Calculations on YRh5 in No. 191 with DFT-r2SCAN yield a highest Γ-point phonon frequency without LO–TO splitting of 273 1/cm and a frequency of the lowest-lying optical mode of -38 1/cm. With Boltzmann equation in the hybrid HSE06, with N's mass set to 127.6, we obtain for La2InN in Cmcm (temperature: 300, mass of: N, mass: 127.6) a mean relative phonon linewidth at 300 K (BTE, HSE06, one element's mass changed) of 2.68 %, a κ_C/(κ_P + κ_C) at T = 300 K (phonon BTE, HSE06, mass substitution on one element) of 6.45 %, a HSE06-BTE ratio of four-phonon to total scattering for heat-conducting modes at T = 300 K, with the mass of one atomic species altered of 12.9 % and a MFP above which phonons carry half of the heat at 300 K (HSE06 Boltzmann transport, mass of one element altered) of 11.0 nm. With r²SCAN+rVV10, we obtain for Mg3Ta6O11 in No. 164 a mean atomic volume of 11.7 Å3/atom. Calculations on the Mg2Zr5O12(10-2) surface in No. 2 with r²SCAN+rVV10 yield a surface energy γ of 1.33 J/m². With r²SCAN+U, we obtain for NiSnF4 in No. 2 (remark: without scattering by spins) a κ_L along a at 300 K (BTE, r2SCAN+U) of 1.56 W/(m·K), a b-axis κ_L at 300 K from the phonon BTE with r2SCAN+U of 1.48 W/(m·K), a phonon thermal conductivity in the c direction at 300 K from the BTE with r2SCAN+U force constants of 1.31 W/(m·K), a maximum directional κ_L at 300 K from the r2SCAN+U phonon Boltzmann transport equation of 1.59 W/(m·K) and an orientation-averaged κ_ph at 300 K with all elements monoisotopic (Boltzmann transport, r2SCAN with a Hubbard U correction) of 1.41 W/(m·K). Calculations on Zr4CoAg in No. 123 with G0W0 from r²SCAN yield a G0W0 electron lifetime at 2 eV of 6.0 fs, a G0W0 electron inelastic mean free path at 2 eV of 1.5 nm, a G0W0 electron inelastic mean free path at 5 eV of 0.4 nm, a hot-hole lifetime at 2 eV (G0W0) of 4.6 fs and an inelastic mean free path (IMFP) of 2 eV holes from G₀W₀ of 0.9 nm. With DFT-r2SCAN, we obtain for the indium(III) phosphate(110) surface in No. 62 a surface energy γ of 0.75 J/m². Calculations on Sr3Pt3Si in No. 59 with DFT-r2SCAN yield a magnetic moment of 0.00 μB/atom. Calculations on Li4CuGa3 in No. 115 with DFT-r2SCAN yield an E_f of -0.34 eV per atom. With Boltzmann equation in r²SCAN, we obtain for BaZnOSe in No. 186 a wave-like tunneling fraction of the lattice thermal conductivity at 300 K from the Boltzmann transport equation with r2SCAN of 2.37 %, a max/min LTC anisotropy at 300 K (DFT-r2SCAN + BTE) of 1.55, a r2SCAN BTE phonon thermal conductivity κ_ph in the direction of poorest heat conduction at 300 K of 2.47 W/(m·K), a ⟨Γ/ω⟩ (phonon BTE, r2SCAN, 300 K) of 2.03 % and a directionally averaged lattice contribution to the thermal conductivity at 300 K (DFT, r2SCAN) of 3.4 W/(m·K). With DFT-r2SCAN, we obtain for the TiCuSiAs(111) surface in No. 129 a work function Φ of 4.50 eV. With DFT-r2SCAN, we obtain for Ni3Cu13 in No. 12 a mean atomic volume of 11.2 Å3/atom.